Simulation summary

Task: estimate the DFT (r2SCAN) result for Mg3ZnS4 (space group P-43m).
Answer: shear modulus of elasticity 24 GPa and Young's modulus E 63 GPa

Q: What does DFT (r2SCAN) give for MgSc2Se4 (space group P21/c)?
A: The shear modulus of elasticity is 30 GPa and the Young's modulus E is 77 GPa.

Q: What does DFT (r2SCAN) give for Sc2NiSi6 (space group Cmmm)?
A: The shear modulus of elasticity is 80 GPa and the Young's modulus E is 192 GPa.

Q: What does r2SCAN+U give for MnFeTiSb2(PO4)6 (space group P1)?
A: The shear modulus of elasticity is 41 GPa and the Young's modulus E is 102 GPa.

Q: What does DFT (r2SCAN) give for Zr3Ta8C7 (space group P-3m1, no. 164)?
A: The shear modulus of elasticity is 159 GPa and the Young's modulus E is 396 GPa.

Q: What does r2SCAN+rVV10 give for TcB3O8 (space group P212121, no. 19)?
A: The shear modulus of elasticity is 5 GPa and the Young's modulus E is 13 GPa.

Q: What does DFT (r2SCAN) give for Hf5Hg3N3 (space group R3m, no. 160)?
A: The shear modulus of elasticity is 71 GPa and the Young's modulus E is 185 GPa.

Task: estimate the r2SCAN+rVV10 result for chalcopyrite ZnSnAs2.
Answer: shear modulus of elasticity 36 GPa and Young's modulus E 90 GPa
Experiment gives ZnSnAs2 (I-42d) a Young's modulus of 97.7 GPa.

Q: What does r2SCAN+rVV10 give for IrPS (space group Pca21, no. 29)?
A: The shear modulus of elasticity is 139 GPa and the Young's modulus E is 341 GPa.

Task: estimate the r2SCAN+U result for Ni(NO3)2 (space group Pa-3, no. 205).
Answer: shear modulus of elasticity 19 GPa and Young's modulus E 50 GPa

Task: estimate the DFT (r2SCAN) result for RbTa3Mo6Si18N36 (space group Amm2, no. 38).
Answer: shear modulus of elasticity 45 GPa and Young's modulus E 113 GPa

Q: What does DFT (r2SCAN) give for Ca2HfGeO6 (space group P21/c, no. 14)?
A: The shear modulus of elasticity is 107 GPa and the Young's modulus E is 269 GPa.